Calculated properties

V5In (Cmmm) was studied in DFT (r2SCAN), where its mean Bader effective charge QB of V equals 0.16 e and its mean Bader effective charge QB of In equals -0.81 e.

LiAgCaCl4 (Imma) was studied in DFT (r2SCAN), where its mean Bader effective charge QB of Li equals 0.92 e, its mean Bader effective charge QB of Ag equals 0.60 e, its mean Bader effective charge QB of Ca equals 1.60 e and its mean Bader effective charge QB of Cl equals -0.78 e.

Within r²SCAN+rVV10, germanium phosphide (R3m) is found to have a mean Bader effective charge QB of Ge of 0.51 e and a mean Bader effective charge QB of P of -0.51 e.

Mn4Fe3Ga2 (P-1) was studied in DFT (r2SCAN), where its mean Bader effective charge QB of Mn equals 0.28 e, its mean Bader effective charge QB of Fe equals -0.12 e and its mean Bader effective charge QB of Ga equals -0.38 e.

LaYPdSe3 (P21/m) was studied in DFT (r2SCAN), where its mean Bader effective charge QB of La equals 1.80 e, its mean Bader effective charge QB of Y equals 1.91 e, its mean Bader effective charge QB of Pd equals -0.28 e and its mean Bader effective charge QB of Se equals -1.14 e.

Within r²SCAN+rVV10, SbOF3 (P42/mnm) is found to have a mean Bader effective charge QB of Sb of 3.33 e, a mean Bader effective charge QB of O of -1.26 e and a mean Bader effective charge QB of F of -0.69 e.

Pu2Br2Cl3 (C2/m) was studied in r²SCAN+U, where its mean Bader effective charge QB of Pu equals 1.82 e, its mean Bader effective charge QB of Br equals -0.70 e and its mean Bader effective charge QB of Cl equals -0.75 e.

Within DFT (r2SCAN), RbTa3O6(TeO3)2 (Pbcm) is found to have a mean Bader effective charge QB of Rb of 0.89 e, a mean Bader effective charge QB of Ta of 3.06 e, a mean Bader effective charge QB of Te of 2.44 e and a mean Bader effective charge QB of O of -1.25 e.

Within r²SCAN+rVV10, Ba8As5 (C2/m) is found to have a mean Bader effective charge QB of Ba of 1.21 e and a mean Bader effective charge QB of As of -1.93 e.

Within r²SCAN+rVV10, C14H20O2S (P1) is found to have a mean Bader effective charge QB of C of 0.00 e, a mean Bader effective charge QB of H of 0.06 e, a mean Bader effective charge QB of O of -1.24 e and a mean Bader effective charge QB of S of 1.30 e.

SbICl4 (P1) was studied in r²SCAN+rVV10, where its mean Bader effective charge QB of Sb equals 1.65 e, its mean Bader effective charge QB of I equals 0.39 e and its mean Bader effective charge QB of Cl equals -0.51 e.

Within DFT (r2SCAN), RbBiHgF6 (P312) is found to have a mean Bader effective charge QB of Rb of 0.93 e, a mean Bader effective charge QB of Bi of 2.24 e, a mean Bader effective charge QB of Hg of 1.32 e and a mean Bader effective charge QB of F of -0.75 e.

Within DFT (r2SCAN), CrMn4Co3 (P4/mmm) is found to have a mean Bader effective charge QB of Cr of 0.23 e, a mean Bader effective charge QB of Mn of 0.31 e and a mean Bader effective charge QB of Co of -0.49 e.

La2Ni4RhSi3 (P-4m2) was studied in DFT (r2SCAN), where its mean Bader effective charge QB of La equals 1.53 e, its mean Bader effective charge QB of Ni equals -0.50 e, its mean Bader effective charge QB of Rh equals -0.60 e and its mean Bader effective charge QB of Si equals -0.16 e.

C12H9AuCl3N3 (P-1) was studied in r²SCAN+rVV10, where its mean Bader effective charge QB of Au equals 0.82 e, its mean Bader effective charge QB of C equals 0.30 e, its mean Bader effective charge QB of N equals -1.34 e, its mean Bader effective charge QB of H equals 0.11 e and its mean Bader effective charge QB of Cl equals -0.46 e.

K3NaU3S8 (R-3m) was studied in r²SCAN+rVV10, where its mean Bader effective charge QB of K equals 0.82 e, its mean Bader effective charge QB of Na equals 0.86 e, its mean Bader effective charge QB of U equals 2.10 e and its mean Bader effective charge QB of S equals -1.20 e.

Within r²SCAN+rVV10, C13H18ClNO2 (P-1) is found to have a mean Bader effective charge QB of C of 0.15 e, a mean Bader effective charge QB of H of 0.12 e, a mean Bader effective charge QB of O of -1.28 e, a mean Bader effective charge QB of N of -1.20 e and a mean Bader effective charge QB of Cl of -0.25 e.

Within DFT (r2SCAN), Ni2IrPt (R-3m) is found to have a mean Bader effective charge QB of Ni of 0.33 e, a mean Bader effective charge QB of Ir of -0.31 e and a mean Bader effective charge QB of Pt of -0.36 e.

Within DFT (r2SCAN), Au4AlP10 (R3m) is found to have a mean Bader effective charge QB of Au of -0.30 e, a mean Bader effective charge QB of Al of 2.02 e and a mean Bader effective charge QB of P of -0.08 e.

Within r²SCAN+rVV10, La8As3NSe4 (R-3m) is found to have a mean Bader effective charge QB of La of 1.61 e, a mean Bader effective charge QB of As of -1.78 e, a mean Bader effective charge QB of N of -1.88 e and a mean Bader effective charge QB of Se of -1.42 e.

Within r²SCAN+rVV10, Eu3Si2As4 (P21/c) is found to have a mean Bader effective charge QB of Eu of 1.38 e, a mean Bader effective charge QB of Si of 0.79 e and a mean Bader effective charge QB of As of -1.43 e.

La2VIr3P4 (P-4m2) was studied in DFT (r2SCAN), where its mean Bader effective charge QB of La equals 1.59 e, its mean Bader effective charge QB of V equals 1.03 e, its mean Bader effective charge QB of Ir equals -0.73 e and its mean Bader effective charge QB of P equals -0.50 e.

Within DFT (r2SCAN), DyRh3B2 (P6/mmm) is found to have a mean Bader effective charge QB of Dy of 1.65 e, a mean Bader effective charge QB of Rh of -0.49 e and a mean Bader effective charge QB of B of -0.10 e.

Within r²SCAN+rVV10, La6GeSe3S2 (C2/m) is found to have a mean Bader effective charge QB of La of 1.57 e, a mean Bader effective charge QB of Ge of -1.90 e, a mean Bader effective charge QB of Se of -1.46 e and a mean Bader effective charge QB of S of -1.58 e.